Compound & Symmetry & Functional & Result \\
\hline
La2Co2S5 & Pnma & r2SCAN+rVV10 & largest atomic magnetic moment 2.28 Bohr magnetons; net magnetization 0.00 T; magnetic energy difference ΔE = E$_{other}$ − E$_{FM}$ (lowest-energy other order) -46 meV per magnetic atom \\
Bi4Fe2O9 & Pc & r2SCAN+U & largest atomic magnetic moment 3.80 Bohr magnetons; net magnetization 0.00 T; magnetic energy difference ΔE = E$_{other}$ − E$_{FM}$ (lowest-energy other order) -59 meV per magnetic atom \\
MnSc2HfSe6 & P2/c & r2SCAN+rVV10 & largest atomic magnetic moment 4.34 Bohr magnetons; net magnetization 0.00 T; magnetic energy difference ΔE = E$_{other}$ − E$_{FM}$ (lowest-energy other order) -13 meV per magnetic atom \\
La3Ag3Al2 & P21/m & r²SCAN & largest atomic magnetic moment 0.23 Bohr magnetons; net magnetization 0.00 T; spin polarization ratio at the Fermi energy (absolute value) 0.00 %; magnetic energy difference ΔE = E$_{other}$ − E$_{FM}$ (lowest-energy other order) -13 meV per magnetic atom \\
Al$_{9}$Fe$_{4}$ & P4/mmm & r²SCAN & largest atomic magnetic moment 2.29 Bohr magnetons; net magnetization 0.00 T; spin polarization ratio at the Fermi energy (absolute value) 0.00 %; magnetic energy difference ΔE = E$_{other}$ − E$_{FM}$ (lowest-energy other order) -61 meV per magnetic atom \\
NiV2O5 & Cc & r2SCAN+U & largest atomic magnetic moment 1.64 Bohr magnetons; net magnetization 0.00 T; magnetic energy difference ΔE = E$_{other}$ − E$_{FM}$ (lowest-energy other order) -9 meV per magnetic atom \\
SnFe$_{2}$CdNa$_{4}$O$_{8}$ & C2/m & r²SCAN & largest atomic magnetic moment 3.91 Bohr magnetons; net magnetization 0.00 T; magnetic energy difference ΔE = E$_{other}$ − E$_{FM}$ (lowest-energy other order) -25 meV per magnetic atom \\
AlHg$_{3}$CuO$_{5}$ & P2$_{1}$ & r2SCAN+rVV10 & largest atomic magnetic moment 0.61 Bohr magnetons; net magnetization 0.00 T; magnetic energy difference ΔE = E$_{other}$ − E$_{FM}$ (lowest-energy other order) -21 meV per magnetic atom \\